Relaxed structures from a DFT study of these cases:
- Al on Ga's site with added H near the interface of amorphous Al2O3 on β-Ga2O3(-201)
- Al on Ga's site near the interface of amorphous Al2O3 on β-Ga2O3(-201)

They can include metastable forms and reference structures, such as a clean host or a free molecule. Learned potentials proposed many of the starting structures, and made any amorphous part.

A periodic cell (Al49Ga59HO162, charge +1), relaxed in r2SCAN:
271
Lattice="10.5862 0 0 0.3246 10.5813 0 0 0 25.3893" pbc="T T T"
Al 0.461 9.934 0.02
Ga 5.973 8.676 0.118
Ga 3.68 6.656 0.201
Ga 9.883 2.255 0.34
Ga 7.831 0.136 0.414
Ga 1.691 4.236 0.432
O 3.377 4.856 0.829
O 5.447 6.939 0.791
O 7.6 9.073 1.048
O 0.987 2.676 1.095
O 0.393 5.513 1.075
O 4.766 9.95 1.103
O 9.594 0.465 1.182
O 3.887 1.91 1.24
O 6.213 4.011 1.163
O 8.384 6.125 1.166
O 6.656 1.422 1.277
O 2.618 7.681 1.289
O 10.488 8.486 1.31
O 1.852 10.426 1.312
O 8.827 3.373 1.428
Ga 6.462 5.877 2.01
Ga 4.345 3.754 2.079
Ga 3.217 9.275 2.15
Ga 2.085 1.599 2.225
Ga 1.036 7.178 2.228
Ga 8.692 8.016 2.181
Ga 5.079 0.783 2.41
Ga 7.278 2.887 2.477
Ga 9.391 4.936 2.474
Ga 10.849 10.104 2.622
O 4.946 5.301 3.133
O 2.78 3.2 3.18
O 7.127 7.345 3.167
O 3.325 0.383 3.296
O 5.515 2.518 3.343
O 9.894 6.707 3.259
O 7.675 4.624 3.369
O 2.062 6.025 3.424
O 4.29 8.198 3.414
O 1.494 8.824 3.404
O 0.64 1.065 3.494
O 9.269 9.433 3.463
O 6.456 10.252 3.525
O 8.321 1.768 3.63
O 10.525 3.928 3.588
Ga 3.775 6.504 3.901
Ga 5.993 8.528 4.007
Ga 7.804 0.088 4.148
Ga 10.02 2.254 4.14
Ga 1.668 4.349 4.065
Ga 3.2 0.522 5.144
Ga 9.758 6.879 5.122
Ga 5.396 2.629 5.191
Ga 7.583 4.752 5.207
Ga 1.386 8.953 5.238
O 4.899 0.951 5.736
O 9.277 5.206 5.747
O 0.849 7.28 5.745
O 7.065 3.094 5.814
O 3.66 6.616 5.828
O 3.069 9.438 5.755
O 1.516 4.484 5.94
O 5.868 8.69 5.902
O 7.697 0.245 5.997
O 2.082 1.712 5.982
O 9.888 2.383 5.997
O 4.262 3.822 5.987
O 6.432 5.924 5.994
O 8.615 8.04 5.965
O 10.801 10.162 5.983
Ga 4.809 5.429 6.852
Ga 1.896 6.235 6.946
Ga 4.101 8.36 6.93
Ga 0.52 1.121 6.988
Ga 8.14 1.995 6.989
Ga 2.694 3.242 6.992
Ga 10.321 4.133 6.971
Ga 7.067 7.478 6.975
Ga 9.25 9.576 6.989
Ga 6.267 10.454 6.958
O 9.331 0.768 8.007
O 6.579 1.423 8.004
O 0.937 2.896 7.998
O 8.754 3.544 8.01
O 3.128 5.03 7.984
O 0.372 5.647 8.021
O 5.275 7.109 7.973
O 2.543 7.767 7.955
O 7.468 9.215 7.994
O 4.732 9.872 7.996
O 1.549 0.048 8.225
O 3.744 2.174 8.23
O 8.106 6.408 8.236
O 10.292 8.521 8.226
O 5.864 4.354 8.407
Ga 3.241 0.484 8.766
Ga 5.428 2.525 8.842
Ga 9.805 6.852 8.795
Ga 1.404 8.944 8.793
Ga 7.704 4.739 8.857
H 5.374 4.856 9.208
Ga 5.152 7.306 9.839
Ga 9.197 0.917 9.865
Ga 0.789 3.043 9.858
Ga 2.934 5.181 9.853
Ga 7.355 9.371 9.857
O 4.743 5.518 10.281
O 0.314 1.354 10.403
O 2.494 3.485 10.395
O 6.853 7.69 10.413
O 9.048 9.808 10.41
O 5.853 0.001 10.594
O 3.124 0.627 10.628
O 8.033 2.125 10.63
O 10.212 4.254 10.613
O 5.302 2.77 10.675
O 7.481 4.893 10.693
O 1.873 6.394 10.702
O 9.682 6.994 10.661
O 3.958 8.402 10.659
O 1.295 9.056 10.652
Ga 1.358 0.275 11.627
Ga 4.636 9.98 11.63
Ga 6.488 1.518 11.67
Ga 3.529 2.419 11.668
Ga 8.683 3.66 11.684
Ga 0.269 5.779 11.686
Ga 7.89 6.644 11.715
Al 2.436 7.899 11.693
Ga 10.097 8.739 11.661
Ga 5.719 4.518 11.774
O 1.99 1.809 12.63
O 4.112 3.996 12.637
O 10.711 10.288 12.618
O 4.732 1.179 12.712
O 6.295 6.094 12.676
O 8.538 8.177 12.659
O 2.86 9.563 12.659
O 7.533 0.439 12.829
O 9.729 2.575 12.827
O 6.937 3.301 12.756
O 1.3 4.679 12.833
O 9.12 5.424 12.768
O 0.743 7.556 12.769
O 5.693 8.917 12.815
O 3.447 6.871 12.883
Ga 9.229 0.898 13.357
Ga 0.833 3.003 13.4
Ga 7.374 9.348 13.425
Ga 2.952 5.189 13.453
Ga 5.131 7.295 13.464
Al 2.789 9.735 14.434
Al 4.669 1.209 14.524
Al 6.899 3.378 14.566
Al 9.143 5.504 14.6
Al 0.572 7.652 14.595
O 4.45 10.148 14.922
O 6.3 1.754 14.989
O 1.298 0.26 15.128
O 8.561 3.878 15.065
O 0.196 5.981 15.097
O 9.088 0.984 15.185
O 0.748 2.932 15.222
O 5.671 4.538 15.198
O 2.173 8.237 15.159
O 3.528 2.317 15.343
O 2.887 5.067 15.255
O 8.009 6.686 15.3
O 5.324 7.379 15.3
O 7.264 9.491 15.255
O 9.988 8.761 15.386
Al 6.432 6.084 15.923
Al 1.86 1.722 16.011
Al 7.304 0.679 16.12
Al 4.066 3.905 16.092
Al 9.645 2.742 16.217
Al 5.557 9.057 16.166
Al 10.5 10.359 16.174
Al 1.36 5.16 16.444
Al 8.461 8.297 16.426
O 5.638 0.133 17.048
O 7.966 2.271 17.043
Al 2.341 8.313 16.971
O 0.11 1.383 17.118
O 10.477 4.184 17.183
O 8.72 10.205 17.235
O 1.5 6.785 17.338
O 6.741 8.073 17.328
O 3.951 9.053 17.253
O 2.652 4.173 17.415
O 6.937 5.245 17.384
O 1.042 9.469 17.442
O 2.608 1.041 17.543
O 5.095 3.514 17.654
O 9.309 7.188 17.695
Al 4.093 0.144 17.919
Al 6.973 3.4 18.088
Al 1.078 0.435 18.286
Al 8.214 5.934 18.361
Al 3.81 4.107 18.717
Al 0.325 7.411 18.69
Al 7.788 0.522 18.828
Al 10.216 4.095 18.918
O 8.462 4.243 18.982
Al 6.621 8.255 19.109
O 6.622 1.902 19.158
O 10.699 5.738 19.553
O 2.101 7.899 19.614
O 4.369 0.433 19.666
O 4.171 5.552 19.656
O 7.48 6.793 19.717
O 4.919 8.329 19.71
O 7.539 9.617 19.706
O 9.14 0.677 19.892
O 0.464 2.86 19.852
O 10.298 8.576 19.919
O 1.166 0.164 19.954
O 3.486 2.928 19.992
Al 3.603 7.165 20.112
Al 5.215 2.055 20.277
Al 1.94 3.055 20.815
Al 1.23 9.095 20.845
Al 4.41 9.702 20.795
Al 10.526 1.264 20.902
Al 9.055 9.59 20.867
O 5.814 3.708 20.966
Al 5.028 5.287 21.334
Al 0.326 5.809 21.303
Al 7.986 6.482 21.391
O 1.664 4.646 21.666
O 9.242 5.227 21.839
O 4.083 6.849 21.8
O 2.91 9.415 21.766
O 8.643 8.02 21.922
O 10.6 10.229 21.922
O 5.397 1.464 21.977
O 1.572 1.813 21.953
O 0.905 7.313 21.999
O 6.406 6.228 22.074
O 5.537 9.306 22.09
O 9.495 2.2 22.239
O 8.142 10.534 22.322
Al 6.157 0.057 22.747
Al 5.607 3.125 22.759
O 4.29 4.398 22.765
Al 5.481 7.628 22.823
Al 8.891 3.726 22.896
Al 9.26 0.635 23.21
Al 2.648 4.748 23.165
O 7.193 3.695 23.49
Al 3.102 9.398 23.554
Al 1.739 1.708 23.675
Al 0.976 7.36 23.731
Al 8.623 8.283 23.669
O 6.916 7.951 23.995
O 3.054 0.518 24.104
O 2.062 3.396 24.152
O 2.187 6.116 24.22
O 9.863 7.032 24.241
O 4.264 8.142 24.192
O 1.525 8.94 24.265
O 0.237 1.02 24.363
O 5.271 2.41 24.411
O 9.749 4.13 24.419
O 9.409 9.72 24.408
O 6.203 10.49 24.507
O 8.258 1.667 24.686
Al 4.488 0.964 25.141
Al 6.821 2.875 25.139
Al 9.578 5.649 25.295

A periodic cell (Al49Ga59HO162, charge +1), relaxed in HSE06:
271
Lattice="10.5862 0 0 0.3246 10.5813 0 0 0 25.3893" pbc="T T T"
Al 0.461 9.939 0.021
Ga 5.97 8.685 0.11
Ga 3.671 6.663 0.205
Ga 9.876 2.258 0.346
Ga 7.834 0.145 0.419
Ga 1.683 4.241 0.428
O 3.369 4.86 0.822
O 5.442 6.947 0.776
O 7.6 9.081 1.034
O 0.985 2.678 1.083
O 0.391 5.517 1.072
O 4.762 9.955 1.105
O 9.593 0.469 1.177
O 3.884 1.912 1.24
O 6.208 4.013 1.161
O 8.386 6.131 1.169
O 6.652 1.429 1.271
O 2.614 7.687 1.296
O 10.484 8.493 1.317
O 1.846 10.429 1.319
O 8.823 3.379 1.431
Ga 6.452 5.889 2.002
Ga 4.338 3.762 2.073
Ga 2.075 1.605 2.225
Ga 1.033 7.188 2.236
Ga 8.687 8.028 2.18
Ga 3.214 9.281 2.15
Ga 5.072 0.792 2.407
Ga 7.271 2.897 2.474
Ga 9.381 4.944 2.474
Ga 10.842 10.11 2.621
O 4.937 5.313 3.116
O 2.766 3.212 3.166
O 7.115 7.361 3.15
O 3.317 0.391 3.297
O 5.508 2.524 3.341
O 9.889 6.714 3.263
O 7.67 4.632 3.369
O 2.062 6.034 3.433
O 4.284 8.198 3.421
O 1.481 8.833 3.409
O 0.624 1.078 3.485
O 9.255 9.451 3.453
O 6.45 10.261 3.523
O 8.315 1.775 3.626
O 10.517 3.934 3.586
Ga 3.776 6.504 3.918
Ga 5.986 8.539 4.002
Ga 10.008 2.264 4.144
Ga 1.658 4.357 4.061
Ga 7.794 0.102 4.153
Ga 3.2 0.519 5.146
Ga 9.761 6.878 5.125
Ga 5.393 2.63 5.19
Ga 7.581 4.754 5.208
Ga 1.382 8.956 5.241
O 4.895 0.953 5.734
O 9.275 5.21 5.746
O 0.851 7.283 5.745
O 7.066 3.092 5.795
O 3.676 6.6 5.845
O 3.066 9.436 5.753
O 1.513 4.482 5.937
O 5.871 8.694 5.899
O 7.694 0.249 6.002
O 2.079 1.702 5.989
O 9.883 2.385 6.002
O 4.257 3.817 5.989
O 6.437 5.931 5.995
O 8.625 8.042 5.972
O 10.803 10.16 5.999
Ga 4.842 5.396 6.892
Ga 1.901 6.235 6.935
Ga 4.102 8.354 6.918
Ga 0.514 1.124 6.992
Ga 8.127 2.009 7.002
Ga 2.688 3.239 6.982
Ga 10.308 4.137 6.982
Ga 7.07 7.486 6.965
Ga 9.247 9.582 6.993
Ga 6.263 10.469 6.969
O 9.322 0.777 8.012
O 6.559 1.442 8.005
O 0.926 2.9 8.001
O 8.736 3.564 8.011
O 3.108 5.033 7.985
O 0.37 5.655 8.019
O 5.274 7.129 7.973
O 2.54 7.771 7.954
O 7.465 9.226 7.996
O 4.725 9.875 7.993
O 1.548 0.053 8.235
O 3.733 2.185 8.237
O 8.095 6.418 8.242
O 10.287 8.523 8.236
O 5.847 4.372 8.366
Ga 3.244 0.495 8.765
Ga 5.42 2.599 8.812
Ga 7.63 4.75 8.826
Ga 9.795 6.85 8.793
Ga 1.401 8.947 8.793
H 5.187 5.048 9.461
Ga 2.864 5.187 9.825
Ga 5.148 7.373 9.812
Ga 9.2 0.913 9.867
Ga 0.785 3.034 9.859
Ga 7.363 9.374 9.857
O 4.718 5.541 10.245
O 0.313 1.351 10.406
O 2.485 3.493 10.394
O 6.845 7.697 10.411
O 9.05 9.809 10.413
O 3.13 0.628 10.631
O 8.043 2.112 10.65
O 10.225 4.247 10.632
O 6.182 10.566 10.613
O 5.312 2.779 10.676
O 7.47 4.883 10.693
O 1.869 6.398 10.724
O 9.68 6.989 10.664
O 3.953 8.404 10.68
O 1.296 9.055 10.657
Ga 1.357 0.277 11.632
Ga 4.633 9.988 11.646
Ga 6.489 1.504 11.66
Ga 3.534 2.424 11.66
Ga 8.691 3.654 11.675
Ga 0.259 5.78 11.702
Ga 7.886 6.64 11.707
Al 2.428 7.907 11.709
Ga 10.095 8.739 11.666
Ga 5.759 4.477 11.823
O 1.99 1.82 12.619
O 4.11 4.014 12.615
O 8.526 8.178 12.648
O 10.705 10.294 12.613
O 4.731 1.186 12.717
O 6.279 6.097 12.656
O 2.856 9.568 12.668
O 7.529 0.437 12.838
O 9.73 2.575 12.834
O 6.954 3.292 12.782
O 1.298 4.681 12.845
O 9.116 5.428 12.772
O 0.736 7.563 12.78
O 5.689 8.919 12.827
O 3.444 6.874 12.892
Ga 9.224 0.901 13.36
Ga 0.833 3.003 13.402
Ga 7.372 9.348 13.429
Ga 2.95 5.191 13.455
Ga 5.13 7.296 13.466
Al 2.79 9.734 14.443
Al 4.671 1.209 14.53
Al 6.915 3.367 14.594
Al 9.149 5.506 14.603
Al 0.57 7.657 14.608
O 4.449 10.15 14.925
O 6.3 1.747 14.998
O 1.299 0.257 15.132
O 8.575 3.883 15.072
O 0.2 5.986 15.102
O 9.089 0.979 15.187
O 0.751 2.919 15.221
O 5.682 4.532 15.206
O 2.169 8.242 15.167
O 2.891 5.058 15.254
O 8.015 6.683 15.305
O 5.337 7.376 15.3
O 7.268 9.487 15.261
O 3.532 2.315 15.354
O 9.986 8.764 15.398
Al 6.441 6.082 15.925
Al 1.861 1.715 16.011
Al 7.306 0.677 16.127
Al 4.067 3.904 16.104
Al 9.655 2.743 16.219
Al 5.563 9.055 16.171
Al 10.499 10.363 16.179
Al 8.46 8.298 16.433
Al 1.371 5.167 16.452
O 5.635 0.127 17.05
O 7.965 2.284 17.029
Al 2.336 8.321 16.978
O 0.111 1.383 17.119
O 10.497 4.181 17.185
O 8.715 10.215 17.244
O 1.497 6.793 17.342
O 6.745 8.073 17.334
O 3.95 9.052 17.251
O 2.671 4.194 17.421
O 6.936 5.252 17.387
O 1.039 9.475 17.445
O 2.605 1.035 17.543
O 5.1 3.524 17.664
O 9.306 7.193 17.703
Al 4.091 0.139 17.917
Al 6.978 3.404 18.084
Al 1.077 0.438 18.287
Al 8.21 5.941 18.363
Al 3.819 4.118 18.728
Al 0.324 7.411 18.697
Al 7.784 0.517 18.839
Al 10.218 4.103 18.917
O 8.466 4.25 18.968
Al 6.623 8.257 19.114
O 6.626 1.907 19.154
O 10.693 5.743 19.558
O 2.105 7.906 19.614
O 4.367 0.438 19.662
O 4.17 5.562 19.668
O 7.478 6.795 19.721
O 4.92 8.336 19.71
O 7.542 9.615 19.711
O 9.132 0.676 19.903
O 0.457 2.868 19.855
O 10.303 8.581 19.921
O 1.158 0.174 19.953
O 3.481 2.935 19.993
Al 3.604 7.175 20.121
Al 5.216 2.061 20.275
Al 1.933 3.06 20.816
Al 1.231 9.104 20.84
Al 4.411 9.708 20.793
Al 10.52 1.269 20.908
Al 9.059 9.591 20.872
O 5.804 3.712 20.967
Al 5.024 5.293 21.342
Al 0.318 5.81 21.307
Al 7.982 6.484 21.396
O 1.658 4.65 21.665
O 9.234 5.226 21.84
O 4.087 6.857 21.803
O 2.91 9.419 21.76
O 8.648 8.018 21.919
O 10.598 10.232 21.922
O 5.407 1.467 21.97
O 1.561 1.821 21.953
O 0.903 7.309 22
O 6.403 6.234 22.075
O 5.532 9.315 22.087
O 9.487 2.2 22.245
O 8.142 10.522 22.335
Al 6.156 0.06 22.75
Al 5.601 3.127 22.757
O 4.282 4.4 22.763
Al 5.48 7.64 22.82
Al 8.883 3.726 22.904
Al 9.261 0.637 23.215
Al 2.642 4.754 23.162
O 7.184 3.689 23.491
Al 3.1 9.404 23.55
Al 1.729 1.716 23.674
Al 0.973 7.366 23.73
Al 8.622 8.299 23.662
O 6.915 7.968 23.984
O 3.045 0.526 24.1
O 2.049 3.405 24.146
O 2.188 6.125 24.215
O 9.859 7.042 24.241
O 4.262 8.152 24.186
O 1.525 8.944 24.264
O 0.233 1.025 24.363
O 5.264 2.411 24.406
O 9.734 4.143 24.42
O 9.413 9.725 24.409
O 6.187 10.494 24.504
O 8.255 1.67 24.689
Al 4.481 0.967 25.14
Al 6.812 2.87 25.14
Al 9.576 5.66 25.296
